{"compound": "a shorted capacitor of polar (Pca21) Hf0.5Zr0.5O2 (111) between Pt(111) electrodes", "system": "6 cation planes thick, ordered alloy, fcc Pt strained to fit the film, abrupt single-domain model, polarization counted from cubic fluorite, with Si in place of all the outermost cations at its top interface, polarized away from the top interface", "method": "PBEsol on r2SCAN+rVV10 geometries", "remark": "not checked against measurements; an electrode reconstructed; rough, as the potential in the film isn't linear; the film became distorted at an interface", "out-of-plane electric field in the film (negative if it opposes the polarization) [MV/cm]": -6.6}